Simulation summary

We ran r2SCAN on lithium at the gallium position next to zinc at the gallium position in β-gallium(III) oxide (remark: the host may rearrange around Li_Ga–Zn_Ga(+1)) and found that its binding energy E_b (positive means attraction) for (Li(Ga)–Zn(Ga))^{+} from Li(Ga)^{+} + Zn(Ga)^{0} is 0.55 eV. We ran r2SCAN on vacancy-assisted diffusion of substitutional fluorine on oxygen sites in germania (P42/mnm, tetragonal) (rutile, charge state +3) (remark: The guest and the vacancy have formal charges of one sign, so they may repel, and be kept together only by the definition) and found that its energy barrier for migration along [0 0 1] is 1.72 eV, its energy of the highest saddle point for an impurity jump is 1.70 eV and its upper bound on the 3D migration barrier is 1.83 eV. We ran HSE06 on the (100) surface of CuAuSe4 (P21/m) (ending in Cu over Se, from the bulk band edges) and found that its E_vac − E_CBM is 4.39 eV. We ran r2SCAN on the Be4TeO7 (110) surface (F-43m, cubic) (outermost layer half a layer of Be2O4, subsurface Be2TeO3, from the bulk band edges) and found that its E_vac − E_CBM is 6.17 eV. We ran r2SCAN on the TlGd2 (0001) surface (P63/mmc, hexagonal) (outermost layer half a layer of Gd, subsurface GdTl) and found that its m_loc of the uppermost Gd sites is 7.64 Bohr magnetons. We ran HSE06 on the perovskite strontium hafnium sulfide (010) surface (Pnma, orthorhombic) (outermost layer S, subsurface Hf, from the bulk band edges) and found that its E_vac − E_CBM is 4.60 eV. We ran r2SCAN+rVV10 with HSE06 band edges on a hydrogen interstitial in Ca8SrAs6 (R-3, rhombohedral) and found that its ε(+/−) − E_v is 0.74 eV and its E_c − ε(+/−) is 1.31 eV. We ran r2SCAN on the RhBa2N2 (101) surface (I4/mmm, tetragonal) (outermost layer Ba, subsurface N) and found that its mean in-plane tensile surface stress is 1.0 N/m. When Al(i) migration in zinc telluride (charge state +1) is calculated with RPA+ on r2SCAN's orbitals (remark: this method missed its lab check), the ΔE_m for three-dimensional migration is 1.00 eV. We ran r2SCAN on the CuRhMg4 (100) surface (I422, tetragonal) (outermost layer half a layer of RhCu, subsurface 2 Mg) and found that its E_surf is 1.31 J m-2. We ran r2SCAN+rVV10 on the HgAg2GeTe2Se2 (110) surface (C2, monoclinic) (outermost layer half a layer of Hg, subsurface Se, from the bulk band edges) and found that its VBM depth below vacuum is 5.05 eV. When magnesium at the indium position in corundum-type indium(III) oxide (R-3c, rhombohedral) (growth conditions giving the lowest defect formation energy) is calculated with r2SCAN with HSE06 band edges (remark: further charges may be stable), the formation energy (charge +1, Fermi level at VBM) is 2.33 eV, the formation energy (charge 0, Fermi level at VBM) is 1.98 eV and the formation energy (charge -1, Fermi level at VBM) is 3.00 eV.